First-principles data

Q: What does PBEsol give for MgZrZn2 [P4/mmm]?
A: The compression modulus is 81 GPa.

Task: estimate the rVV10 result for the bismuth indium telluride BiIn3Te6 [P21/m, monoclinic].
Answer: compression modulus 26 GPa

Task: estimate the r2SCAN result for Sc4Sb3S [Cmmm, orthorhombic].
Answer: compression modulus 75 GPa

Q: What does MACE-MPA-0 (machine-learned potential) give for NiAg2Cu2Ir2 intermetallic [Cm, monoclinic]?
A: The compression modulus is 163 GPa.

Q: What does MACE-MPA-0 (machine-learned potential) give for ordered Hf1.5Ti0.5CrIr [I4mm, tetragonal]?
A: The compression modulus is 154 GPa.

Q: What does MACE-MPA-0 (machine-learned potential) give for ordered Sr0.5Ca0.5TaNO2 [Pm, monoclinic]?
A: The compression modulus is 129 GPa.

Q: What does PBEsol give for the gallium aluminum arsenide GaAl2As3 [Pm, monoclinic]?
A: The compression modulus is 72 GPa.

Task: estimate the MEAM (force field) result for Ag8Cu intermetallic [P-31m, trigonal].
Answer: compression modulus 116 GPa